Simulation summary

r2SCAN on HSE06 geometries run on zincite (zinc monoxide), zinc vacancy adjacent to a tin-for-zinc substitution (V_{Zn}–Sn_{Zn}), charge +1, spin 1/2, about C1 symmetry, nucleus: Zn with 4 O at 1.93 to 2.00 Å, 2.0 Å from the atom with the most spin (remark: the isotropic part lacks core polarization) finished: isotropic hyperfine coupling constant of ⁶⁷Zn = -19.2 MHz, ⁶⁷Zn anisotropic hyperfine constant b (A∥ = a + 2b) = -2.13 MHz